crystal  space group  case  method  lowest zone-centre optic mode frequency (negative when imaginary) [cm^-1]
tetragonal WO3  P4/nmm, tetragonal  (001)-plane biaxial strain: -1%  GGA-PBEsol  -104.7
O3-type NaCrS2  -  (0001)-plane biaxial strain: -3%  r2SCAN meta-GGA  153.4
tetragonal BaTiO3  -  +2% uniaxial deformation along [100], cell otherwise fixed  GGA-PBEsol  -217.7
wurtzite GaSb  -  uniaxial strain ∥ [0001]: -0.5%  GGA-PBE  35.68
orthorhombic MoAg  Cmme, orthorhombic  -  EAM (force field)  29.55
Ca2HfZrO6  I4/m  -  SevenNet-0 (machine-learned potential)  -171.8
WSSe  -  atomically thin sheet, biaxially strained in plane by -1.5%  GGA-PBEsol  203.7
orthorhombic Cd4SSe2Te  Pmm2, orthorhombic  -  PET-OMAD-S+D3(BJ) (machine-learned potential)  26.65
trigonal Mg4SnSiO8  P3m1, trigonal  -  rigid-ion Morse (force field)  -64.90
w-BN  P63mc, hexagonal  +2.4% biaxial (0001) strain at constant perpendicular cell length  PBE+D4  469.3
orthorhombic Ga3AsSb2  Imm2, orthorhombic  -  PET-OMAD-S (machine-learned potential)  56.22
hexagonal Ca2Sc2CAs2  P-6m2, hexagonal  +3.6% uniaxial deformation along [0001], cell otherwise fixed  GGA-PBE  71.62